DFT results

Heusler Co2NbAl (Fm-3m)
functional: r2SCAN meta-GGA
density: 7.55 g/cm³
energy above competing phases: -123 meV/atom
cohesive energy: 5.33 eV/atom
states at Fermi level: 0.20 per eV per atom